DFT results

We ran vdW-DF3-opt1 on a (110) slab of tetragonal MgPd2Zn [P4/mmm] (8.3 Å film) (remark: doubtful) and found that its D(E) averaged from about 0.2 eV below to about 0.2 eV above EF is 0.350 states/eV per atom.

When Mg3Ru [I4/mmm] is calculated with r2SCAN+SOC, the D(E) averaged from about 0.2 eV below to about 0.2 eV above EF is 0.657 states/eV per atom.

We ran HSE06 hybrid DFT on a (110) film of Co4Cu (about 12 Å thick ({210} on the underlying cubic axes)) and found that its D(E) averaged from about 0.2 eV below to about 0.2 eV above EF is 0.199 states/eV per atom, its spin polarisation of the electronic states near the Fermi level is 30.62 % and its largest on-site spin moment is 2.285 μB.

When a (110) slab of tetragonal SrMg4 [I4/m] (5.1 Å film) is calculated with HSE06 hybrid DFT, the D(E) averaged from about 0.2 eV below to about 0.2 eV above EF is 0.502 states/eV per atom.

When a (101) slab of tetragonal MoRh3Zn2 [P4/mmm] (10.9 Å film) is calculated with DFT-LDA, the D(E) averaged from about 0.2 eV below to about 0.2 eV above EF is 0.741 states/eV per atom.

When a slab model of the (110) surface of SrCaAuAg (about 8 Å thick) is calculated with HISS, the D(E) averaged from about 0.2 eV below to about 0.2 eV above EF is 0.571 states/eV per atom.

When the (11-20) surface of Ru5Ni2 [R-3m] (4.0 Å film) is calculated with HSE06 hybrid DFT, the D(E) averaged from about 0.2 eV below to about 0.2 eV above EF is 0.844 states/eV per atom.

We ran r2SCAN meta-GGA on a slab model of the (100) surface of MgRh2Zn2 (about 14 Å thick (on the ordered crystal's own axes), with In for the outermost Zn) and found that its D(E) averaged from about 0.2 eV below to about 0.2 eV above EF is 0.369 states/eV per atom.